First-principles data

According to GFN1-xTB (tight binding), ZrGeSi4N8 (Pm) (remark: doubtful: the cell and its end members may not have kept one structure) has a GeSi2N4–ZrSi2N4 mixing energy (P21/m endmembers as reference) of -139.6 meV per atom.